Computed values

Ba2AgZn3Sb4 (space group C222) was studied in optB88-vdW, where its DOS within ~0.4 eV of EF equals 0.249 states/eV per atom.
Sb substituting for Ge (4-fold site) in Ba2Au4ZnGe3 (space group P-4m2) (16.7% Sb) was studied in DFT (PBEsol), where its DOS within ~0.4 eV of EF equals 0.453 states/eV per atom.
Within r2SCAN+D3(BJ), neutral antisite Al on the Mo sublattice (site 3 of 3) in Mo3Cu4Al4 (space group Cm) (33-atom simulation cell) is found to have a DOS within ~0.4 eV of EF of 0.519 states/eV per atom.
Re replacing Ti in C11b Ti2Pd (1 out of 18) was studied in DFT-LDA, where its DOS within ~0.4 eV of EF equals 0.910 states/eV per atom.